Calculated properties

| Compound | Space group | System | Theory | Result |
|---|---|---|---|---|
| TaNbO5 | Pm | - | r2SCAN | a-axis lattice constant 3.842 Å; unit-cell parameter b 3.858 Å; c-axis length 6.797 Å; volumetric mass density 6.066 g/cc; nearest-neighbor distance averaged over all atoms 1.924 Å; angle β between the conventional lattice vectors a and c 106.0 ° |
| Cs2Hg2Br2I3Cl | Pm | -0.8% uniaxial strain along [001] | r2SCAN | a-axis lattice constant 8.067 Å; unit-cell parameter b 6.795 Å; c-axis length 8.668 Å; volumetric mass density 4.564 g/cc; nearest-neighbor distance averaged over all atoms 2.825 Å; shortest center-to-vertex distance in the I coordination polyhedron 2.744 Å |